DFT results

Compound	Space group	System	Method	Result	measured
tetragonal V2WSi2	P4/mbm	-	MACE-MPA-0 (machine-learned potential)	VRH shear modulus G 125.7 GPa; polycrystalline Young's modulus (Hill) 317.2 GPa; second-order elastic constant C11 414.7 GPa; second-order elastic constant C12 162.4 GPa; second-order elastic constant C13 146.3 GPa; second-order elastic constant C33 290.4 GPa	-
tetragonal LaTi2Ir2	I4/mmm	-	DFT-PBEsol	second-order elastic constant C33 194.0 GPa; second-order elastic constant C44 28.16 GPa; Drude plasma energy ħω_p averaged over directions 3.465 eV; ħω_p,ab 3.735 eV; intraband plasma energy for polarisation parallel to the c axis 2.848 eV; orientation-averaged ρλ product 13.72 10⁻¹⁶ Ω m²	-
chalcopyrite MgSiP2	I-42d	on the lattice of CdSiP2	DFT-HSE06	theoretical band gap 2.2 eV	unstrained MgSiP2 (chalcopyrite, I-42d): band gap 2.03 eV
monoclinic Rb4H2O2BrCl	Pm	-	DFT-HSE06	V/N 26 A^3/atom	-